Computed values

* SnHgTl$_{2}$Te$_{4}$ (space group I$\bar{4}$2m, #121): DFT-r2SCAN shear modulus of elasticity 12 GPa, elastic modulus (E) 30 GPa
* Ni2In-type Co$_{2}$Ge, double counting: fixed, kelvin: 600, wavelength: 633: r²SCAN+DMFT at 600 K with a fixed double counting paramagnetic gap from the DMFT optics calculation 0.0 eV, reflectivity at 633 nm (DMFT) 51 %, α(633 nm) from DMFT 57.7 per μm, DMFT optical spectral weight below 0.5 eV relative to band theory 96 %, α$_{sol}$ (flat metal surface, DMFT) 44 %, daylight transmittance of a 10 nm film of the metal from dynamical mean-field theory 31 % [experimental value: Co2Ge (hexagonal, P63/mmc): band gap 0 eV (metallic, no gap)]
* Sn3Se4 (space group R-3m): Boltzmann equation in the hybrid HSE06+D3 (remark: without scattering by electrons; metallic, and in good metals electrons carry most of the heat; the lattice part leaves out scattering by electrons, so may be too high) lattice thermal conductivity anisotropy κ$_{max}$/κ$_{min}$ at 300 K (HSE06) 4.82, HSE06 lattice thermal conductivity along the least conductive direction at 300 K 0.56 W m-1 K-1, average κ$_{L}$ at 300 K (HSE06, BTE) 1.97 W m-1 K-1
* Al$_{3}$Mg$_{4}$ (space group P6/mmm, #191): r²SCAN+rVV10 magnetization M 0.00 μ_B/atom